Ni2PdPtSi2Ge2 (Pm) | MACE-MPA-0 (machine-learned potential) | bulk modulus B0 140 GPa
SrCaAg (I4mm), (100) surface, 7.6 Å film | LDA | surface energy per unit area 0.88 J/m2
Ta10Ga6C (P-31m), neutral Ta vacancy (site 2 of 3), 34-atom cell, from the pure elements | HSE (remark: doubtful: it includes the strain energy of another functional's geometry) | energy of formation 1.86 eV
Pt3YP (I4mm), (100) surface, 7.9 Å thick layer | GGA-PBEsol | surface energy per unit area 1.71 J/m2
La2GeS5 (Pbam), (100) surface, 7.7 Å thick layer | r²SCAN | IP 6.34 eV
RhZrMg (P4/nmm), (100) surface, 16.2 Å thick layer | PET-OMAD-S (machine-learned potential) | surface energy per unit area 1.79 J/m2
CuBaSi (P4/nmm), neutral vacancy on the Si sublattice (V_Si), 24-atom cell, μi = μi(pure element) | MACE-MPA-0 (machine-learned potential) | energy of formation 1.00 eV
Ca2PtAu (P4/mmm), (110) surface, 5.0 Å film | HSE03 | work function 2.71 eV
AlPd4La (Cmmm), Ba substituting for La (Ba_La), site fraction 1/6 | PET-OMAD-S (machine-learned potential) | substitution energy 1.04 eV
KLi2LuSb2 (P-3m1), (11-20) surface, 6.9 Å film | PET-OMAD-S (machine-learned potential) | surface energy per unit area 0.51 J/m2
CuRhIrBa (R3m) | r²SCAN | ΔHf -0.17 eV atom⁻¹
pyrite-type PbO2 (Pa-3), (110) surface, 7.6 Å thick layer | SG4 (remark: doubtful: it includes the strain energy of another functional's geometry) | surface energy per unit area 0.90 J/m2
Hf5In2 (P-1), Ga substituting for In, 1 in 8 | HSE (remark: doubtful: it includes the strain energy of another functional's geometry) | substitution energy -0.14 eV
GaNi4Zr (F-43m), neutral vacancy on the Zr sublattice (V_Zr), 24-atom cell, μi = μi(pure element) | r2SCAN+SOC | energy of formation 3.10 eV
Ga2B3N5 (Cm), Zn substituting for Ga (Zn_Ga) (site 1 of 2), site fraction 1/6 | r²SCAN | a 9.213 Å | b-axis length 2.737 Å | unit-cell edge length c 7.004 Å | average of the 4 shortest interatomic distances from the doping site 1.946 Å | atomic volume change ΔΩ/Ω0 -0.341 %
BiCd2Ag3O6 (C2/m) | MACE-MPA-0 (machine-learned potential) | Voigt–Reuss–Hill shear modulus 22.40 GPa | Young's modulus E in the Hill approximation 61.67 GPa | isotropic Poisson ratio (VRH) 0.377 | longitudinal sound velocity vl (polycrystalline) 3.995 km/s | transverse wave speed cT in a polycrystalline solid 1.777 km/s | Debye temperature derived from elastic moduli 233.8 K
Pd6YCa (P-6m2), neutral vacancy on the Pd sublattice (V_Pd) (site 1 of 2), 24-atom cell, μi = μi(pure element) | MACE-MPA-0 (machine-learned potential) | energy of formation 1.14 eV
Al2FeLiO6 (C2/m), (010) surface, 4.2 Å thick layer | GGA-PBEsol (remark: not the ground state) | largest local magnetic moment (spin contribution) 2.428 Bohr magnetons
NbZrN (P4/nmm), (100) surface, 9.9 Å thick layer | r²SCAN | mean NN distance 2.163 Å | z_max − z_min of the slab's atomic positions 8.441 Å | separation of the closest pair of atoms 2.010 Å
SnCoRuMn (F-43m), (110) surface, 6.4 Å thick layer | N12 (remark: doubtful: it includes the strain energy of another functional's geometry) | surface energy per unit area 1.98 J/m2
Ti4GeN3 (P63/mmc), Sn substituting for Ge, 25% Sn | r2SCAN+SOC | N(E) within ~0.4 eV of EF 0.459 states/eV per atom
high-temperature Ru2Ge3, Fe substituting for Ge (Fe_Ge) (5-fold site), site fraction 1/24 | vdW-DF-cx (remark: doubtful: the moment doesn't fit the electron count, so bands are partly filled on this k-mesh) | net spin magnetic moment per cell 4.229 Bohr magnetons | largest local magnetic moment (spin contribution) 3.145 Bohr magnetons
Al2PSb (Pmc21), Pb substituting for Al (Pb_Al) (site 2 of 2), site fraction 1/16 | HSE (remark: doubtful) | calculated largest energy gap near the Fermi level 0.558 eV
CuRu2NbTa2 (P4mm), (110) surface, 6.4 Å thick layer | HSE12s | calculated band gap Eg 0.00 eV
Au4Fe (I4/mmm) | PET-OMat-S (machine-learned potential) | average volume per atom 16.9 Å^3/atom
PdRh (P3m1), (11-20) surface, 9.5 Å thick layer | r2SCAN+SOC (remark: doubtful: it includes the strain energy of another functional's geometry) | surface energy per unit area 2.12 J/m2
RuCo2Ti3Si3 (Amm2) | SCAN (remark: doubtful: it includes the strain energy of another functional's geometry) | ΔHf -0.81 eV atom⁻¹
CdTe (P42/mnm), (100) surface, 11.9 Å film | r²SCAN | mean NN distance 2.784 Å | z_max − z_min of the slab's atomic positions 9.198 Å | separation of the closest pair of atoms 2.725 Å
Hf4FeGa (P4/mcc), Pb substituting for Ga, 1 in 4 | HSE | substitution energy 0.88 eV
Cu8P (I4/mmm), (100) surface, 15.1 Å film | GGA-PBEsol | work function 4.36 eV
Mn2NiCoCa6O12 (R32) | mBEEF (remark: not the ground state) | net spin moment 0.50 μB per atom
Ge7S2Se2Te3 (Cm) | HSE | calculated largest energy gap near the Fermi level 0.613 eV | calculated E_LUMO − E_HOMO 0.613 eV